First-principles data

According to r2SCAN meta-GGA, the (30-31) surface of hexagonal YPd6Ga4 in P-6m2 has a surface energy γ of 1.4 J m⁻².
According to GGA-PBEsol, the (11-21) surface of hexagonal Ta5N6 in P6_3/mcm has a surface energy γ of 2.5 J m⁻².
According to r2SCAN meta-GGA, the (31-2) surface of monoclinic Sr2IrTaO6 in C2/m (remark: may be polar) has a surface energy γ of 1.6 J m⁻².
At the r2SCAN meta-GGA level, the (211) surface of cubic ScTaOs2 in Fm-3m shows a surface energy γ of 3.2 J m⁻².
According to r2SCAN meta-GGA, the (100) surface of triclinic Be8Sn7GeAs12P4 in P1 (remark: may be polar) has a surface energy γ of 1.0 J m⁻².
According to r2SCAN+rVV10, the (001) surface of orthorhombic Nd3NS3 in Pnma has a surface energy γ of 0.7 J m⁻².
According to r2SCAN+rVV10, the (10-1) surface of monoclinic Th3RuTe2 in C2/m has a surface energy γ of 0.9 J m⁻².
According to r2SCAN meta-GGA, the (10-1) surface of triclinic Mg4GeN4 in P-1 has a surface energy γ of 1.5 J m⁻².
According to r2SCAN meta-GGA, the (111) surface of tetragonal Ac3VN5 in I4/mcm has a surface energy γ of 0.9 J m⁻².
According to r2SCAN meta-GGA, the (100) surface of orthorhombic Pd6Se in Pnma has a surface energy γ of 1.1 J m⁻².
At the r2SCAN+rVV10 level, the (110) surface of monoclinic bismuth dioxide (BiO2) in C2/c shows a surface energy γ of 0.8 J m⁻².
According to r2SCAN meta-GGA, the (11-1) surface of YScO2(O2) in Cm has a surface energy γ of 0.9 J m⁻².
According to r2SCAN meta-GGA, the (001) surface of Sr2TcO4 in I4/mmm has a surface energy γ of 0.8 J m⁻².
At the r2SCAN meta-GGA level, the (010) surface of CaWO4 in P2/c shows a surface energy γ of 0.4 J m⁻².
At the r2SCAN meta-GGA level, the (100) surface of orthorhombic Hf2AlSi in Amm2 shows a surface energy γ of 2.0 J m⁻².
At the r2SCAN+rVV10 level, the (11-26) surface of rhombohedral Bi2AsSe in R-3m shows a surface energy γ of 0.3 J m⁻².
At the r2SCAN meta-GGA level, the (10-11) surface of Zr2SbP in P63/mmc shows a surface energy γ of 1.4 J m⁻².
According to r2SCAN+rVV10, the (0001) surface of rhombohedral tristrontium tungstate (Sr3WO6) in R-3 has a surface energy γ of 1.1 J m⁻².
According to r2SCAN meta-GGA, the (20-21) surface of hexagonal HfSe in P-6m2 has a surface energy γ of 1.6 J m⁻².
At the r2SCAN+rVV10 level, the (112) surface of orthorhombic HfZr2O in Pnna shows a surface energy γ of 2.2 J m⁻².
At the r2SCAN meta-GGA level, the (112) surface of orthorhombic potassium rhodanide (KSCN) in Pbcm shows a surface energy γ of 0.1 J m⁻².
At the r2SCAN meta-GGA level, the (01-12) surface of trigonal SrLa4Si3O13 in P-3 shows a surface energy γ of 1.1 J m⁻².
According to r2SCAN meta-GGA, the (041) surface of orthorhombic Ca2InN in Cmcm has a surface energy γ of 0.8 J m⁻².
At the r2SCAN+U level, the (101) surface of monoclinic BaMn(AsO4)2 in C2/m shows a surface energy γ of 0.7 J m⁻².
At the r2SCAN meta-GGA level, the (001) surface of tetragonal TiCo4Be3 in P4/mmm (spin polarization neglected) shows a surface energy γ of 2.9 J m⁻².
At the r2SCAN meta-GGA level, the (10-10) surface of rhombohedral Hf3Rh4 in R-3 shows a surface energy γ of 2.1 J m⁻².
At the r2SCAN meta-GGA level, the (0001) surface of ScNi2In2 in P-3m1 (no spin) shows a surface energy γ of 1.2 J m⁻².
At the r2SCAN meta-GGA level, the (01-15) surface of rhombohedral V5Ga2C3 in R-3m shows a surface energy γ of 2.2 J m⁻².
At the r2SCAN meta-GGA level, the (01-1) surface of triclinic Mn6Fe7 in P-1 shows a surface energy γ of 2.2 J m⁻².
At the r2SCAN meta-GGA level, the (021) surface of orthorhombic LaGeSb in Cmcm shows a surface energy γ of 0.7 J m⁻².
According to r2SCAN+rVV10, the (001) surface of triclinic YAu3(NO2)4(NO3)16 in P-1 has a surface energy γ of 0.2 J m⁻².
At the r2SCAN+rVV10 level, the (11-20) surface of wurtzite magnesium selenide shows a surface energy γ of 0.6 J m⁻².